r²SCAN on HSE06 geometries predicts that F(i)-Nb(Hf) in monoclinic HfO2 [P21/c] (charge -2, spin 1, about C1 symmetry, nucleus: Hf with 7 O at 2.03 to 2.35 Å and 1 F at 2.27 Å, 3.38 Å from the atom with the most spin) has a net spin on the atom (in its Voronoi cell) of 0.007 electrons.
r²SCAN on HSE06 geometries predicts that Be on Si's site next to Ti on Si's site in 4H-SiC [P63mc] (4H polytype, charge 0, spin 1, on the hexagonal site of Si and the quasi-cubic site of Si, about Cs symmetry, nucleus: C with 3 Si at 1.86 to 1.87 Å and 1 Be at 2.05 Å, with the most spin, mean of 2 alike) has a net spin on the atom (in its Voronoi cell) of 0.401 electrons.
r²SCAN on HSE06 geometries gives N(O)-C(O) in monoclinic ZrO2 (charge 0, spin 1/2, on the O site with 4 Zr at a mean 2.21 Å and the O site with 3 Zr at a mean 2.09 Å, about C1 symmetry, nucleus: Zr with 6 O at 2.07 to 2.31 Å and 1 C at 2.41 Å, 3.69 Å from the atom with the most spin) (remark: this charge is never the stable one) a net spin on the atom (in its Voronoi cell) of 0.068 electrons.
PBEsol on HSE06 geometries gives the point defect Co(i) in diamond cubic Si [Fd-3m] (charge 0, spin 1/2, about D3d symmetry, nucleus: Si with 4 Si at 2.36 Å, 5.9 Å from the atom with the most spin, mean of 12 alike) (remark: not HSE06's ground state; another electronic state than HSE06's; not a gapped ground state in this method) a net spin on the atom (in its Voronoi cell) of 0.006 electrons.
HSE06 gives Sc(Hf)-F(O) in ordered Hf0.5Zr0.5O2 [Pc] (polar orthorhombic phase, Hf and Zr in alternate (001) planes, charge +1, spin 1/2, on the O site with 2 Hf and 1 Zr at a mean 2.11 Å, about C1 symmetry, nucleus: F with 1 Sc at 2.15 Å, 1 Hf at 2.26 Å and 1 Zr at 2.27 Å, part of the defect, 2.95 Å from the atom with the most spin) (remark: a lower, rearranged state exists) a net spin on the atom (in its Voronoi cell) of -0.001 electrons.
r²SCAN on HSE06 geometries gives v(La)-Hf(La) in A-La2O3 (charge -3, spin 1/2, about C1 symmetry, nucleus: La with 7 O at 2.39 to 2.74 Å, 3.88 Å from the atom with the most spin) (remark: not fully relaxed; probably depends on the cell's size) a net spin on the atom (in its Voronoi cell) of 0.102 electrons.
HSE06 predicts that the point defect Y(Hf) in HfSiO4 [I41/amd] (charge 0, spin 1/2, about C1 symmetry, nucleus: Y with 8 O at 2.21 to 2.39 Å, part of the defect, 4.8 Å from the atom with the most spin) (remark: the defect's images may have set the spin's place) has a net spin on the atom (in its Voronoi cell) of 0.002 electrons, a net p spin on the atom (in its PAW sphere) of 0.003 electrons and a net d spin on the atom (in its PAW sphere) of 0.001 electrons.
PBEsol on HSE06 geometries gives the point defect Zn(Si) in zinc-blende Si0.5Ge0.5 (an ordered alloy, charge -1, spin 1/2, about Cs symmetry, nucleus: Si with 4 Ge at 2.40 to 2.41 Å, 6.08 Å from the atom with the most spin) (remark: probably depends on the cell's size) a net spin on the atom (in its Voronoi cell) of 0.020 electrons.